Simulation summary

crystal  case  theory  remark  result
the reaction CH3CH2OH* → CH3CH2O* + H* on Mo(110) precovered with 1.1 PhMe per nm²  1.75 nm² cell  harmonic transition-state theory on rev-vdW-DF2  this method missed its lab check on clean surfaces' barriers  log10 k_f(200 °C) in s⁻¹ 12.3; log10 k_f(300 °C) in s⁻¹ 12.4; log10 k_f(400 °C) in s⁻¹ 12.5; log10 of the reverse rate constant in s⁻¹ at 300 °C, per site at unit coverages -2.3
reaction Ir(CH2CHCHCH2)(Cp)* → Ir(cyclo[CCHCHCHCH])(CH2CHCHCH2)* + H* on Ir(211) precovered with 7.7 CO per nm²  A = 1.82 nm²  harmonic transition-state theory on r2SCAN+rVV10//rev-vdW-DF2  the same calculation in rev-vdW-DF2 missed its lab check on clean surfaces' barriers; may be too fast, as any rise to the separated fragments isn't counted  log10 k_f(200 °C) in s⁻¹ 3.3; log10 k_f(300 °C) in s⁻¹ 4.9; log10 k_f(400 °C) in s⁻¹ 6.1; base-10 logarithm of the reaction probability per incident gas molecule at 300 °C, if not blocked by the layer 0.0
the reaction Al(Me-amd)Cl2* → Al(Me-amd)Cl* + Cl* on Al/Cu-terminated η2-CuAl(001) (axes b < c < a)  Me-amd: N,N'-dimethylacetamidinate  harmonic transition-state theory on rev-vdW-DF2  this method missed its lab check on barriers  log10 k_f(200 °C) in s⁻¹ 9.4; log10 k_f(300 °C) in s⁻¹ 9.9; log10 k_f(400 °C) in s⁻¹ 10.3; log10 of the reverse rate constant in s⁻¹ at 300 °C, per site at unit coverages 5.5; log10 γ at 300 °C, γ = reaction probability per gas-surface collision 0.0
the reaction Ru(C2H5)Cp(CO)2* → Ru(C2H5)(CO)2* + (Cp)* on Ru(10-15) precovered with 8.9 CO per nm²  1.69 nm² cell  harmonic transition-state theory on r2SCAN+rVV10//rev-vdW-DF2  the same calculation in rev-vdW-DF2 missed its lab check on clean surfaces' barriers; the barrier may be far too high, as the path may not begin at the reactant's lowest pose; DFT didn't follow the whole path; may be too fast, as any rise to the separated fragments isn't counted  log10 k_f(200 °C) in s⁻¹ 3.2; log10 k_f(300 °C) in s⁻¹ 4.9; log10 k_f(400 °C) in s⁻¹ 6.2
the reaction H2O* + O* → 2 OH* on Rh(111) precovered with 11.9 O per nm²  1.01 nm² cell  harmonic transition-state theory on rev-vdW-DF2  this method missed its lab check on clean surfaces' barriers; the layer rearranges into a higher form than its reference, and a lower one may exist  log₁₀(k_1/s⁻¹), forward step, per site with θ = 1 for each adsorbed reactant, T = 200 °C 4.9; log₁₀(k_1/s⁻¹), forward step, per site with θ = 1 for each adsorbed reactant, T = 300 °C 6.3; log₁₀(k_1/s⁻¹), forward step, per site with θ = 1 for each adsorbed reactant, T = 400 °C 7.3; log10 of the reverse rate constant in s⁻¹ at 300 °C, per site at unit coverages 13.1
Ni(iPr-amd)2* -> Ni(CH3CH(CH2)NC(CH3)NCH(CH3)CH3)(iPr-amd)* + H* on NiAl(110) (Al/Ni termination) precovered with 3.0 C2H5 per nm²  1.64 nm² cell, iPr-amd: N,N'-diisopropylacetamidinate  harmonic transition-state theory on optB88-vdW//rev-vdW-DF2  the same calculation in rev-vdW-DF2 missed its lab check on clean surfaces' barriers; the surface itself rearranges; may be too fast, as any rise to the separated fragments isn't counted  log10 k_f(200 °C) in s⁻¹ -2.7; log10 k_f(300 °C) in s⁻¹ 0.0; log10 k_f(400 °C) in s⁻¹ 1.9